{"compound": "4H-SiC", "space_group": "P63mc", "system": "B on C's site, on the 2a site with 4 Si neighbours at a mean 1.89 Å", "method": "r2SCAN with HSE06 band edges", "remark": "the host's gap may be too narrow; this method missed its lab check", "transition level ε(0/-) measured from the VBM [eV]": 0.85, "transition level ε(0/-) measured down from the CBM [eV]": 2.29, "lab value": "SiC (4H, P63mc): defect level above the valence band 650 meV (for B, acceptor, cubic site), defect level above the valence band 300 meV (for B, acceptor, shallowest site)"}
{"compound": "In3AlAs4", "space_group": "P-43m", "system": "P on In's site, an ordered alloy", "method": "hybrid DFT (HSE06)", "remark": "spin-orbit coupling matters here, and is left out", "transition level ε(2+/+) measured from the VBM [eV]": 0.70, "transition level ε(2+/+) measured down from the CBM [eV]": 0.34, "transition level ε(+/0) measured from the VBM [eV]": 0.95, "transition level ε(+/0) measured down from the CBM [eV]": 0.09}
{"compound": "N_O defect in a-In-Ga-O (In/Ga = 3/1)", "system": "O site with Ga–O = 1.82 Å and In–O = 2.23, 2.24 Å before defect formation", "method": "hybrid DFT (HSE06)", "remark": "a learned potential made the glass; not checked against measurements, and a related check on crystals missed; one site in one model", "transition level ε(+/-) measured from the VBM [eV]": 1.79}
{"compound": "HZO (HfZrO4)", "space_group": "P2_1, no. 4", "system": "S(O), ordered alloy, substitution at a 2a site surrounded by 2 zirconium, 1 hafnium and 1 oxygen atoms, on average 2.21 Å away", "method": "hybrid DFT (HSE06)", "remark": "a charge may not be stable; the host's gap may be too narrow", "transition level ε(-/2-) measured from the VBM [eV]": 5.43, "transition level ε(-/2-) measured down from the CBM [eV]": 0.32}
{"compound": "Al7ScN8", "space_group": "Cm, no. 8", "system": "Mo(Al), ordered-alloy cell, site 2a, N coordination number 4, mean interatomic distance to these N atoms 1.91 Å", "method": "DD-RSH-CAM", "remark": "less sure for a partly filled d or f shell", "transition level ε(0/-) measured from the VBM [eV]": 4.50, "transition level ε(0/-) measured down from the CBM [eV]": 1.51}
{"compound": "ZnInGaO4", "space_group": "R3m", "system": "Ir on In's site", "method": "r2SCAN with HSE06 band edges", "remark": "spin-orbit coupling matters here, and is left out; less sure for a partly filled d or f shell; the host's gap may be too narrow", "transition level ε(2+/+) measured from the VBM [eV]": 1.01, "transition level ε(2+/+) measured down from the CBM [eV]": 2.01, "transition level ε(+/0) measured from the VBM [eV]": 1.95, "transition level ε(+/0) measured down from the CBM [eV]": 1.08}
{"compound": "disilicon dinitride oxide (Si2ON2)", "space_group": "Cmc2_1, no. 36", "system": "Al(Si)", "method": "hybrid DFT (HSE06)", "remark": "a lower state may be missing; a charge may not be stable; the host's gap may be too narrow; not checked against measurements", "transition level ε(+/0) measured from the VBM [eV]": 0.07, "transition level ε(+/0) measured down from the CBM [eV]": 6.52}
{"compound": "O interstitial in amorphous Ga-Zn-O (Ga:Zn = 5:1)", "system": "at a site where it rests at charge 0 as a peroxide ion, with O bonded to Ga at 1.94 Å, Ga at 2.27 Å, and O bonded to Ga at 1.92 Å, Zn at 2.25 Å, Ga at 2.32 Å", "method": "hybrid DFT (HSE06)", "remark": "a learned potential made the glass; not checked against measurements, and a related check on crystals missed; one site in one model", "transition level ε(0/2-) measured from the VBM [eV]": 1.52}